DFT results

Cs2CrP3O10 (P21/c) | r2SCAN+U | theoretical Eg (direct): 3.64 eV
AlKSb4 (#62) | DFT-HSE06 | theoretical Eg (direct): 0.71 eV | theoretical band gap with SOC: 0.63 eV | theoretical Eg^dir (with SOC): 0.63 eV
BaCuO5Pu (#15) | DFT-HSE06 | theoretical Eg (direct): 1.76 eV
Br8CeNa2Sr (#10) | DFT-HSE06 | theoretical Eg (direct): 1.71 eV | theoretical band gap with SOC: 1.51 eV | theoretical Eg^dir (with SOC): 1.51 eV
SrMo2(PO4)3 (P-1) | DFT-HSE06 | theoretical Eg (direct): 1.50 eV
Li2O3Si (#36) | DFT-HSE06 | theoretical Eg (direct): 7.50 eV | theoretical band gap with SOC: 7.17 eV
Yb2Te4O11 (C2/c) | DFT-HSE06 | theoretical Eg (direct): 3.89 eV
Pb(PF6)F (P-1) | DFT-HSE06 | theoretical Eg (direct): 7.21 eV | theoretical band gap with SOC: 6.62 eV | theoretical Eg^dir (with SOC): 6.71 eV
LiVO(AsO4) (Pnma) | DFT-HSE06 | theoretical Eg (direct): 3.52 eV
Ce2NOSb (#119) | DFT-HSE06 | theoretical Eg (direct): 0.30 eV | theoretical band gap with SOC: 0.07 eV | theoretical Eg^dir (with SOC): 0.07 eV
ClNpSe2Tl (#11) | DFT-HSE06 | theoretical Eg (direct): 1.86 eV
C2H5NS (#14) | r2SCAN+rVV10 | theoretical Eg (direct): 2.98 eV
CsNaYCl5 (C2/c) | DFT-HSE06 | theoretical Eg (direct): 6.28 eV | theoretical band gap with SOC: 6.22 eV
AmO2F2 (R-3m) | DFT-HSE06 | theoretical Eg (direct): 4.36 eV
La2AlCrS6 (P21/c) | DFT-HSE06 | theoretical Eg (direct): 1.73 eV
C26H24N2NiO2S4 (P-1) | DFT-HSE06 | theoretical Eg (direct): 3.37 eV | theoretical band gap with SOC: 3.36 eV